Calculated properties

La8 Sb3 Sn1 Te4 (R-3m, No. 166), neutral B_i center, 32-atom supercell, referenced to the pure elements / r2SCAN+SOC (remark: doubtful: it includes the strain energy of another functional's geometry) / defect formation enthalpy ΔHf: 2.23 eV
Fe4 In1 Ti1 (F-43m, No. 216), neutral Ti_In center, 24-site supercell / LDA (remark: doubtful) / electronic DOS in a window of about ±0.4 eV centered on the Fermi energy: 0.951 states/eV per atom / spin polarization ratio near the Fermi energy: -7.49 % / total spin moment ms of the cell: 24.57 Bohr magnetons / largest local magnetic moment (spin contribution): 1.784 Bohr magnetons
Ag4 Al1 Zn2 (Cmmm, No. 65), neutral Zn_Al center, 28-site supercell / r²SCAN (remark: doubtful) / electronic DOS in a window of about ±0.4 eV centered on the Fermi energy: 0.267 states/eV per atom
Pd12GaSb3 (P4/mmm), neutral Ga-on-Pd antisite (site 1 of 5), 32-atom cell / r²SCAN / average outward displacement of the defect's nearest neighbors: -0.067 Å / maximum atomic displacement in the host lattice: 0.115 Å
Ca2 Cu1 O3 (Immm, No. 71), Mg_Ca center, substitution level 1/10 / HISS / electronic DOS in a window of about ±0.4 eV centered on the Fermi energy: 0.095 states/eV per atom
Ag2CuSbS4 (I-42m), I substituting for S, 1 in 16 / r2SCAN+D3(BJ)+SOC (remark: doubtful: it includes the strain energy of another functional's geometry) / energy of substitution: 0.22 eV
V2CS2 (P-3m1), sheet, 3 layers / LDA / WF: 5.75 eV
Pd7 W1 (I4/mmm, No. 139), Cu_Pd center (next to 8 Pd and 4 W), doped with 3.57% copper / r2SCAN+SOC / electronic DOS in a window of about ±0.4 eV centered on the Fermi energy: 0.750 states/eV per atom
RaMn2O3 (C2/m), neutral O interstitial, 36-atom cell / r²SCAN / total spin moment ms of the cell: 0.000 Bohr magnetons / largest local magnetic moment (spin contribution): 4.171 Bohr magnetons
InGa3P2As2 (Amm2), Se substituting for As, 1 in 8 / HSE06 / theoretical largest eigenvalue gap in the neighborhood of the Fermi level: 1.127 eV / theoretical energy separation between the highest filled and lowest empty states: 0.000 eV
Ba2 Cu1 Zn1 (R3m, No. 160), (11-20) face, 6.7 Å thin film / MACE-MPA-0 (machine-learned potential) / surface energy per unit area: 0.37 J/m^2
Au1 Cr1 Se4 (P2/m, No. 10) / r²SCAN / largest local magnetic moment (spin contribution): 2.992 Bohr magnetons